* reaction Al(CH3CH(CH2)CH3)(hfac)* → Al(hfac)* + CH3CH(CH2)CH3* on Al-terminated θ-CuAl2(001), hfac: hexafluoroacetylacetonate: r2SCAN+rVV10//rev-vdW-DF2 (remark: this method puts whole depositions too far uphill) Δ$_r$E for separately adsorbed species 0.98 eV
* gas-phase MgI(OH) fragmentation yielding MgI and OH: r2SCAN-D4//ωB97X-D3(BJ) (remark: not checked against measurements) bond strength (BDE, 0 K) 4.42 eV
* Zr5Pb3 [P63/mcm], r2SCAN structure: r²SCAN Sharvin conductance per unit area through the (0001) plane 0.324 ×10¹⁵ S/m², Sharvin conductance per unit area through the (10-10) plane 0.208 ×10¹⁵ S/m², Sharvin conductance per unit area through the (11-20) plane 0.212 ×10¹⁵ S/m², Sharvin conductance per unit area through the (10-11) plane 0.294 ×10¹⁵ S/m²
* theta-TaN, point defect $\mathrm{Fe_{Ta}}$: RPBE (remark: not checked against measurements) Ω$_{rel}$ -2.8 Å³, m$_{loc}$ (solute) 2.6 μ_B, total magnetization change on defect formation 2.9 μ_B, dE_f/dε for biaxial strain in the (001) plane, tension positive 28 meV/%, strain derivative of the defect formation energy under uniaxial tension along [100] 10 meV/%
* ferroelectric orthorhombic ZrO$_2$, point defect $\mathrm{Pt_{Zr}}$: r2SCAN with HSE06 band edges (remark: the carriers may be the host's own; a charge may not be stable) max. stable charge state q 2 e
* amorphous In-Ga-Zn oxide (In:Ga:Zn = 2:1:2), O atom (neighbours Ga at 1.84 Å (which has 4 O), In at 2.07 Å (4 O), In at 2.26 Å (7 O); 2.46 Å from the defect) at an O vacancy (charge +1; the missing O was bonded to 1 In, 1 Ga and 1 Zn; nearest metals Zn at 1.8 Å, In at 1.9 Å, Ga at 2.4 Å, Zn at 3.0 Å and In at 3.3 Å): r²SCAN (remark: a learned potential made the glass; this form is never the stable one in HSE06) atomic s spin population ρ$_s$ in the PAW sphere 0.006 electrons, n$_p$↑ − n$_p$↓ within the atomic PAW sphere 0.060 electrons
* polar orthorhombic (Pca21) HfO2 with La on 6.25% of the cation sites, Al on 6.25% of the cation sites and compensating vacancies on 3.12% of the O sites, stress-free, one quasi-random Hf28La2Al2O62 cell, single domain, axis 1 the long one and 3 along the polarization as counted from fluorite: r2SCAN+rVV10 (remark: not checked against measurements; the polar phase is strongly distorted) piezo coefficient d33 -2.4 pm/V, piezo coefficient d31 -1.2 pm/V, piezo coefficient d32 -3.9 pm/V, piezo coefficient d15 -2.6 pm/V, piezo coefficient d24 11.5 pm/V, effective piezoelectric coefficient d33,f of a clamped film along c -4.02 pm/V
* GaP, point defect $\mathrm{P_{i}}$, most stable configuration of each charge state: DD-r2SCAN (remark: not checked against measurements) relaxation volume in charge state 0 22.1 Å³, min. slope of formation energy vs. (001) biaxial tensile strain across orientational variants of the defect, charge 0 -154 meV/%, largest (most positive or least negative) strain derivative of the formation energy among defect orientations, (001) biaxial tension, q = 0 -123 meV/%, minimum ∂E$_{form}$/∂ε over orientations, uniaxial tension along [110] with lateral relaxation, charge state 0 -126 meV/%, strain derivative of the defect formation energy for uniaxial stress along [110] (tensile strain positive), charge state 0, maximum over defect orientations 5 meV/%
* aqueous Si–N cleavage in a silicon nitride cluster model (ring Si(OH)$_2$NH(SiH$_2$NH), site Si(OH)$_2$-NH, etchant H$_3$PO$_4$), microsolvated by 3 extra waters, 1 mol/L etchant, associative route: PBE0-D3(BJ)/SMD//B3LYP-D4 (remark: this method missed its lab check; rough, as its top isn't a saddle; ωB97M-V's Si-N barriers are far below those from measured etch rates) Gibbs free energy of activation ΔG‡ at 25 °C for the greatest climb from the reactants or any previously reached minimum 8.7 kJ mol⁻¹, base-10 logarithm of the per-bond Eyring rate in s⁻¹ at 25 °C and an etchant concentration of 1 mol L⁻¹ 11.3
* non-crystalline In–Ga–Zn oxide with [In]:[Ga]:[Zn] = 1:1:2, O atom (bonded to 1 Ga and 3 Zn; 3.40 Å from the defect) at an O vacancy (charge 0; the missing O was bonded to 2 In and 2 Zn; nearest metals Zn at 1.7 Å, In at 2.2 Å, In at 2.6 Å, Zn at 3.0 Å and Ga at 3.1 Å): r²SCAN (remark: not checked against measurements; a learned potential made the glass; with the core hole its sign may differ) ΔE$_B$(O 1s, initial state) with respect to the pristine-film O average 0.20 eV, initial-state oxygen 1s core-electron binding energy minus that of the same atom without the defect -0.20 eV
* dissociation of MoI$_5$ into MoI$_4$ and I in the gas phase: r2SCAN-D4//ωB97X-D3(BJ) (remark: not checked against measurements) bond strength (BDE, 0 K) 0.71 eV
* amorphous In-Ga-Zn oxide (In:Ga:Zn = 1:3:2), Ga atom (neighbours O at 1.85, 1.89, 1.97 and 2.20 Å; H at 1.71 Å; nearest metal Ga at 2.82 Å; 1.71 Å from the defect) at an O vacancy holding one H (charge +1; as H on metal; the missing O was bonded to 1 In, 1 Ga and 1 Zn; nearest metals Zn at 1.7 Å, Ga at 2.0 Å, In at 2.6 Å, Ga at 3.1 Å and Ga at 3.2 Å): HSE06 on r2SCAN geometries (remark: such values missed their lab check; a learned potential made the glass) quadrupole interaction constant C_Q of the ⁷¹Ga nucleus 20.4 MHz, η (EFG) 0.47
* surface reaction AlHCl_ads → AlCl_ads + H_ads on single-crystal Ir(111): optB88-vdW//rev-vdW-DF2 (remark: the same calculation in rev-vdW-DF2 missed its lab check; a bond is so stretched that an adsorbate may be little more than its pieces) intrinsic activation energy of the surface step, from the adsorbed reactant 0.19 eV
* Ru substituting for Sc at the Σ5 (310)[001] symmetric tilt grain boundary in L12 Al3Sc, 1.89 solute atoms per nm²: PBEsol + Landauer transport (remark: the same calculation in r2SCAN missed its lab check on pure metals' clean boundaries; may not be converged) solute-induced increase in specific grain boundary resistance 0.44 fΩ m², resistance–area product (RA) 2.20 fΩ m², 1 − T̄ (T̄ = mean electron transmission probability) 56.1 %, Landauer G/A 0.2552 ×10¹⁵ S/m²
* wurtzite AlN co-doped with Zn (4.17% of cation sites) and Zr (4.17% of cation sites), zero external stress, random alloy modelled by one Al$_{44}$Zn$_2$Zr$_2$N$_{48}$ SQS, no domain walls: HSE06 (remark: not checked against measurements) elastic constant C$_{11}$ 381 GPa, elastic constant C$_{12}$ 142 GPa, elastic constant C$_{13}$ 115 GPa, elastic constant C$_{33}$ 347 GPa, elastic constant C$_{44}$ 114 GPa
* w-Al$_{0.67}$Sc$_{0.33}$N:Ga with Ga at 16.7% of cation sites, (0001) film, -1% biaxial strain, one Al$_{24}$Sc$_{16}$Ga$_8$N$_{48}$ SQS, single-domain: LDA (remark: the same calculation in r2SCAN+rVV10 missed its lab check) d33,f (clamped film, out-of-plane) 9.55 pm/V
* dissociation of SiH$_2$Br into SiHBr and H in the gas phase: ωB97M-V//ωB97X-D3(BJ) (remark: not checked against measurements) bond strength (BDE, 0 K) 2.37 eV
* pristine Rh(111), surface Rh atom (bonded to 9 Rh, and to S of the adsorbate; 0.1 Å above the adsorbate-free surface's top heavy atom; one of 3 alike) beside reacted COS (split into CO (on Rh) and S (on Rh)), coverage = 1.01/nm2: r2SCAN on r2SCAN+rVV10 geometries (remark: other products may be lower) Bader charge on Rh in the ground state 0.03 e, QTAIM charge of Rh in the presence of the core hole, including the hole's charge -0.10 e, difference between the highest and lowest initial-state Rh 3d5/2 shifts of like atoms 0.06 eV
* Lu5Ge3 [P63/mcm], r2SCAN structure: HSE06 + Boltzmann transport with a constant mean free path (remark: the same calculation in r2SCAN missed its lab check) apparent carrier concentration from the magnitude of the mean Hall coefficient at 295 K 0.525 ×10²² cm⁻³, Hall mobility per nanometre of carrier mean free path (T = 295 K) 3.14 cm2/V·s
* pristine Cu(100), ordered monolayer of the phosphonic acid C6H7O3P (R-PO(OH)2 → RPO3H* + ½ H2, R = phenyl): BEEF-vdW on rev-vdW-DF2 geometries (remark: not checked against measurements; a small difference, which magnifies errors) ΔE per added molecule (3.94 → 4.51 molecules/nm², ΔE < 0 favorable) -0.5 eV
* C54-TiSi$_2$, vacancy-mediated vanadium diffusion on the Ti sublattice, path: the lowest for long-range travel along one line: PBEsol (remark: a rival form or path lies close; not checked against measurements) minimum eigenvalue of ΔP$_{ij}$ = P$_{ij}$(saddle) − ⟨P$_{ij}$(ground state)⟩, averaged over orientations, P being the elastic dipole tensor (positive for expansion) 2.1 eV, middle eigenvalue of ΔP = P$_{saddle}$ − ⟨P$_{ground}$ state⟩, with ⟨ ⟩ the average over orientations (positive for lattice expansion) 8.6 eV, largest principal value of the saddle-point elastic dipole tensor relative to the orientationally averaged ground-state dipole tensor (positive for lattice expansion) 17.6 eV
* Au single atom on free-standing 1H-phase MoS$_2$ monolayer with one Re dopant occupying one Mo site, at its adsorption site: r2SCAN+rVV10 Bader partial charge of gold -0.12 e, Hirshfeld spin moment of Au 0.00 μ_B, total magnetisation 0 μ_B, r$_{min}$(Au–S) 2.61 Å
* w-GaN:Sc with Sc at 66.7% of cation sites, zero external stress, random alloy modelled by one Sc$_{32}$Ga$_{16}$N$_{48}$ SQS, no domain walls: r2SCAN+rVV10 (remark: this method missed its lab check) piezo coefficient d33 63.4 pm/V, piezo coefficient d31 -19.5 pm/V, piezo coefficient d15 -0.3 pm/V, effective piezoelectric coefficient d33,f of a clamped film along c 32.80 pm/V
* SiO2 on 4H-SiC(1-100), C atom (bonded to 1 O at 1.47 Å and 3 Si at 1.87 to 1.90 Å; 1.1 Å into the 4H-SiC from the interface) in a stack: HSE06 (remark: one small model of the interface) IAO-derived net atomic charge q(C) in the ground state -0.58 e
* SiO$_2$(0001) (α-quartz, 9.7 geminal silanols/nm²), C atom (in C11H25HfN3; bonded to 3 H and N; 3.5 Å above the adsorbate-free surface's top heavy atom) of reacted HfCp(NMe2)3 (turned into C11H25HfN3 (with H2 from the slab, on O)), coverage = 0.70/nm2: HSE06 ΔSCF on r2SCAN+rVV10 geometries (remark: its lab check passed, but had no case like this; other products may be lower) C 1s BE (vs. E$_{vac}$ of the adsorbate-free surface, one-point calibration to experiment) 292.41 eV
* a free-standing (111) film of 8 cation layers cut from polar orthorhombic (Pca21) HfO2, polar axis c, with 1 × (F⁻ added on the positive face and O replaced by F on the negative face) per 45 Å² cell: r2SCAN+rVV10 (remark: not checked against measurements) interlayer relaxation between cation layers 7 and 8 relative to the bulk (numbered from the positive polar surface) -0.4 %
* NH$_2$⁻ formation from gaseous TiCl(NH$_2$)$_3$ by electron-induced ion-pair dissociation, leaving TiCl(NH$_2$)$_2$⁺: PBE0-D3(BJ)//ωB97X-D3(BJ) (remark: not checked against measurements) thermochemical reaction threshold ΔE(0 K) 10.14 eV
* gas-phase dissociative ionization e⁻ + ZnH(iPr) → ZnH + iPr⁺ + 2 e⁻: r2SCAN-D4//ωB97X-D3(BJ) (remark: not checked against measurements) thermochemical reaction threshold ΔE(0 K) 9.81 eV
* amorphous ZrO$_2$ film with TiN(001) top and bottom electrodes, the stack's interface 2: LAK (remark: one small model of the interface; the same calculation in HSE06 failed its lab check) barrier for electron emission from the metal Fermi level to the oxide conduction band edge 0.59 eV
* HfSiO$_4$ [I4$_1$/amd], $\mathrm{P_{Si}}$-$\mathrm{H_{i}}$, charge 0, Cs symmetry, local vibrational mode: the 6th highest of 6, in a phonon gap: r²SCAN (remark: its lab check passed, but had no case like this) harmonic vibrational frequency 752 cm⁻¹
* intermediate in the gas-phase ligand metathesis ScBr3 + AlCl3 → ScBr2Cl + AlBrCl2, spin singlet, original and newly formed bonds coexisting: r2SCAN-D4//ωB97X-D3(BJ) (remark: not checked against measurements) relative enthalpy ΔH at 298 K (isolated reactants taken as zero) -157.0 kJ mol⁻¹
* Cu2O(100) with 5.6 bridging OH per nm² (a model of copper's native oxide), dicarbonyl(methylcyclopentadienyl)(nitrosyl)molybdenum adsorbed, 1.43 nm² cell: optB88-vdW//r2SCAN+rVV10 (remark: not checked against measurements) adsorption energy of the intact molecule, negative when bound -0.94 eV